Simulation summary

OFR2 gives SrMgAg5 (space group I-4m2) (remark: doubtful: it includes the strain energy of another functional's geometry) a formation energy of -0.19 eV/atom.
PBEsol+DMFT gives MnIrPtAu (space group Pmmm, orthorhombic) a max. long-lived d moment (PM state) of 3.839 Bohr magnetons and a largest instantaneous d-shell moment m_inst of 3.961 Bohr magnetons.